When Sn3TeSe3 (space group P21/m) is calculated with GGA-PBEsol, the computed bandgap energy is 0.00 eV.

We ran HSE on Au5Cu3 (space group P4/mmm) and found that its computed bandgap energy is 0.00 eV.